Calculated properties

* HfCo2Al intermetallic in No. 139: HSE DOS within ~0.4 eV of E_F 0.511 states/eV per atom, electron spin polarization in an energy window around E_F -27.02 %, maximum spin magnetic moment on a single atom 1.681 μ_B
* RbTaSI2Cl2 in No. 5: LDA (remark: doubtful) conduction-band effective mass 1.47 m_e
* zirconium titanium silicide ZrTi3Si4 in No. 8, ε_[100] = +2%, uniaxial: MACE-MPA-0 (machine-learned potential) strain energy 2.719 meV atom⁻¹, uniaxial normal stress (compression negative) 2.805 GPa
* RaSnCl3F3 in No. 1: r2SCAN+SOC computed bandgap 4.13 eV